Calculated properties

Crystal, Case, Functional, Remark, O K-edge NEXAFS onset shift referenced to the same atom without the defect [eV], Change in oxygen K-edge X-ray absorption centroid energy from that of the same atom without the defect [eV]
low-density amorphous InGaZnO4 (5.53 g/cm³), "O atom (neighbours Ga at 1.93 Å (which has 4 O), Ga at 1.96 Å (4 O), Ga at 1.97 Å (4 O), Ga at 2.13 Å (5 O); 2.21 Å from the defect) at an O vacancy (charge +2; the missing O was bonded to 2 Ga and 1 Zn; nearest metals Ga at 1.8 Å, Zn at 2.0 Å, Ga at 2.1 Å, Ga at 3.3 Å and Ga at 3.7 Å)", LAK with a full core hole on r2SCAN geometries, such values missed their lab check; a learned potential made the glass, -0.29, -0.39
a-InZnO (In:Zn = 5:1), "O atom (of a hydroxyl; neighbours In at 2.17 Å (which has 6 O), In at 2.25 Å (6 O), In at 2.25 Å (5 O); H at 0.987 Å; 0.99 Å from the defect) at interstitial H (charge +1; as a hydroxyl; nearest metals In at 2.6 Å, In at 2.7 Å, In at 2.7 Å, In at 2.8 Å and In at 2.8 Å)", LAK with a full core hole on r2SCAN geometries, such values missed their lab check; a learned potential made the glass, 2.49, 1.01